Simulation summary

Dy₂ZnS₄ (Pnma), Li-on-Zn substitution (Li_Zn); r²SCAN with HSE06 band edges (remark: further charges may be stable; 4f levels left out); transition level above valence band (0/-1): 0.40 eV; transition level below conduction band (0/-1): 2.92 eV
BaYAgSe₃ (Cmcm), Ba-on-Ag antisite (Ba_Ag); HSE06 hybrid DFT; transition level above valence band (+1/0): 2.03 eV; transition level below conduction band (+1/0): 0.04 eV
sinoite (Si₂N₂O), B-B pair (B_Si–B_Si); HSE06 hybrid DFT (remark: the host may rearrange around B_Si–B_Si(+1); the host may rearrange around B_Si–B_Si(0)); transition level above valence band (+1/0): 1.08 eV; transition level below conduction band (+1/0): 5.53 eV
BaPd(SO₄)₂ (C2/m), O vacancy (V_O), 8j, frac. coords. 0.0 0.26 0.31; r²SCAN with HSE06 band edges (remark: further charges may be stable); transition level above valence band (0/-1): 2.89 eV; transition level below conduction band (0/-1): 0.44 eV
InAsSe₃ (C2/m), Sn-on-In substitution (Sn_In); HSE06 hybrid DFT; transition level above valence band (+1/0): 0.83 eV; transition level below conduction band (+1/0): 0.05 eV
ordered Mg₀.₂₅Hg₀.₇₅Se (P-43m), Se self-interstitial (Seᵢ); HSE06 hybrid DFT (remark: further charges may be stable); transition level above valence band (+4/+2): 0.13 eV; transition level below conduction band (+4/+2): 0.64 eV; transition level above valence band (+2/0): 0.36 eV; transition level below conduction band (+2/0): 0.40 eV
6H-SiC, As-on-Si substitution (As_Si), Wyckoff site 2b, x = 1/3, y = 2/3, z = 0.83; HSE06 hybrid DFT (remark: further charges may be stable); transition level above valence band (+1/0): 2.83 eV; transition level below conduction band (+1/0): 0.08 eV; vs measured: SiC (4H, P63mc): defect level below the conduction band = 67 meV (for As, donor, hexagonal site, Hall effect), defect level below the conduction band = 66.8 meV (for As, donor, hexagonal site)
Cu2Al2Se3S (C2), Se vacancy, site 2a at 0 0.73 0; r²SCAN with HSE06 band edges; transition level above valence band (+2/0): 0.58 eV; transition level below conduction band (+2/0): 1.88 eV; transition level above valence band (0/-1): 1.71 eV; transition level below conduction band (0/-1): 0.76 eV; transition level above valence band (-1/-2): 2.06 eV; transition level below conduction band (-1/-2): 0.40 eV